compound, symmetry, measured, theory, result
CaSnN2, R-3m, -, DFT-r2SCAN, bulk modulus of elasticity 158 GPa; shear modulus G 103 GPa; Young's modulus 254 GPa
Fe₃Si, "Pm-3m, cubic", "Fe3Si (gupeiite, Fm-3m): density = 7.15 g/cm³", DFT-r2SCAN, density ρ 6.98 g/cm^3; atomization energy per atom 4.87 eV per atom; density of states at the Fermi level 0.48 per eV per atom